Calculated properties

Q: What does HSE06 hybrid DFT give for the point defect Ta_i in cubic Al3InP4 (space group P-43m) (atomically ordered alloy) (remark: a lower state may be missing; spin-orbit coupling matters here, and is left out; less sure for a partly filled d or f shell; a charge may not be stable; the host's gap may be too narrow; this method missed its lab check)?
A: The (4+/2+) transition level above the valence band is 0.16 eV, the (4+/2+) transition level below the conduction band is 2.24 eV, the (0/-) acceptor level above the valence band is 2.31 eV and the (0/-) acceptor level below the conduction band is 0.09 eV.

Q: What does HISS give for the point defect Cu_Ti in tetragonal TiSrO3 (spin-polarized, total moment 0 μB at charge state +1 and 1 μB at charge state 0) (remark: depends on the cell's size; the host itself traps this carrier about as well; may include a distortion of the host itself; this method missed its lab check)?
A: The (+/0) donor level above the valence band is 0.80 eV and the (+/0) donor level below the conduction band is 3.25 eV.

Q: What does HSE06 hybrid DFT give for Hf_Al-Be_Al in AlN (most stable geometry for each charge state) (remark: not checked against measurements)?
A: The (0/-) acceptor level above the valence band is 5.35 eV, the shift per unit pressure of the (0/-1) defect level measured from the valence band edge, ET − EV is 12 meV/GPa and the shift per unit pressure of the (0/-1) trap depth measured from the conduction band edge, EC − ET is 32 meV/GPa.

Task: estimate the DD-r2SCAN result for the point defect Ge_Al in alpha-Al2O3 (spin-polarized, total moment 0 μB at charge state -1 and 1 μB at charge state -2) (remark: one charge is never the lowest (negative U)).
Answer: (-/2-) double acceptor level above the valence band 8.74 eV and (-/2-) double acceptor level below the conduction band 1.41 eV

Task: estimate the DD-RSH-CAM result for the point defect K_i in cubic Sc2O3 (remark: the carriers may be the host's own; a lower state may be missing; the host's gap may be too wide; this method missed its lab check).
Answer: (+/0) donor level above the valence band 5.86 eV and (+/0) donor level below the conduction band 1.42 eV

Task: estimate the G₀W₀@r2SCAN + r2SCAN+rVV10 relaxation energies result for the point defect Cd_As in monoclinic As2Se3 (occupying 4e with 3 Se neighbours at an average 2.42 Å) (remark: a charge may not be stable; not converged with the cell's size; not checked against measurements).
Answer: (3+/+) transition level above the valence band 0.14 eV

Task: estimate the HSE06 hybrid DFT result for interstitial Ti in MgZnSe2 (space group P-4m2) (an ordered alloy) (remark: a lower state may be missing; less sure for a partly filled d or f shell; a charge may not be stable; the host's gap may be too narrow; this method missed its lab check).
Answer: (4+/3+) transition level above the valence band 0.03 eV, (4+/3+) transition level below the conduction band 2.91 eV, (3+/2+) triple donor level above the valence band 0.29 eV and (3+/2+) triple donor level below the conduction band 2.65 eV

Task: estimate the r2SCAN with HSE06 band edges result for the point defect Hf_Pb in orthorhombic ZrPbO3 (space group Pbam) (4g Wyckoff position, first coordination shell of 4 oxygen atoms at an average distance of 2.50 Å) (remark: not converged with the cell's size; spin-orbit coupling matters here, and is left out; less sure for a partly filled d or f shell; the host's gap is unsure).
Answer: (0/-) acceptor level above the valence band 3.43 eV and (0/-) acceptor level below the conduction band 0.43 eV